{"formula": "non-crystalline In–Ga–Zn oxide with [In]:[Ga]:[Zn] = 4:1:1", "case": "Zn atom (bonded to 4 O; 2.54 Å from the defect) at interstitial H (charge -1; as a hydroxyl; nearest metals In at 2.5 Å, In at 2.5 Å, Zn at 2.5 Å, In at 2.8 Å and In at 3.0 Å)", "xc": "LAK on r2SCAN geometries", "remark": "such values missed their lab check; a learned potential made the glass; metals trap two of the electrons, and in HSE06 such forms are almost never as stable as charge +1; includes a lasting rearrangement of the glass", "⁶⁷Zn C_Q [MHz]": -22.1}